r2SCAN+rVV10 gives orthorhombic Ba2CuHfSe5 (Cmc2_1) an average net Bader charge per Ba atom of 1.43 e, an average net Bader charge per Cu atom of 0.44 e, an average net Bader charge per Hf atom of 2.11 e and an average net Bader charge per Se atom of -1.08 e.
r2SCAN predicts that Li4RhIrO6 (C2) has an average net Bader charge per Li atom of 0.91 e, an average net Bader charge per Rh atom of 1.41 e, an average net Bader charge per Ir atom of 1.86 e and an average net Bader charge per O atom of -1.15 e.
r2SCAN predicts that orthorhombic Hf2Ni2Ga (Cmmm) has an average net Bader charge per Hf atom of 1.49 e, an average net Bader charge per Ni atom of -1.17 e and an average net Bader charge per Ga atom of -0.65 e.
r2SCAN predicts that tetragonal LaCoPdSi2 (I-4m2) has an average net Bader charge per La atom of 1.54 e, an average net Bader charge per Co atom of -0.17 e, an average net Bader charge per Pd atom of -0.98 e and an average net Bader charge per Si atom of -0.20 e.
r2SCAN predicts that monoclinic La2AgZn2 (C2/m) has an average net Bader charge per La atom of 1.23 e, an average net Bader charge per Ag atom of -0.93 e and an average net Bader charge per Zn atom of -0.76 e.
r2SCAN predicts that tetragonal Ca2Ni3CuAs4 (P-4m2) has an average net Bader charge per Ca atom of 1.42 e, an average net Bader charge per Ni atom of -0.13 e, an average net Bader charge per Cu atom of 0.09 e and an average net Bader charge per As atom of -0.63 e.
r2SCAN predicts that orthorhombic LaPdGaAl2 (Imm2) has an average net Bader charge per La atom of 1.47 e, an average net Bader charge per Pd atom of -2.09 e, an average net Bader charge per Ga atom of -0.48 e and an average net Bader charge per Al atom of 0.55 e.
r2SCAN predicts that monoclinic Ba2Zn3Ga (Cm) has an average net Bader charge per Ba atom of 1.20 e, an average net Bader charge per Zn atom of -0.55 e and an average net Bader charge per Ga atom of -0.74 e.
r2SCAN+rVV10 gives monoclinic Cs2MgCd2Te4 (C2/m) an average net Bader charge per Cs atom of 0.76 e, an average net Bader charge per Mg atom of 1.63 e, an average net Bader charge per Cd atom of 0.55 e and an average net Bader charge per Te atom of -1.06 e.
r2SCAN predicts that orthorhombic BaSrInSn (Amm2) has an average net Bader charge per Ba atom of 1.18 e, an average net Bader charge per Sr atom of 1.35 e, an average net Bader charge per In atom of -1.04 e and an average net Bader charge per Sn atom of -1.49 e.
r2SCAN predicts that tetragonal YAg2Zn2 (I4/mmm) has an average net Bader charge per Y atom of 1.71 e, an average net Bader charge per Ag atom of -0.49 e and an average net Bader charge per Zn atom of -0.36 e.
r2SCAN predicts that orthorhombic Ca2MgIr2 (Immm) has an average net Bader charge per Ca atom of 1.33 e, an average net Bader charge per Mg atom of 1.43 e and an average net Bader charge per Ir atom of -2.05 e.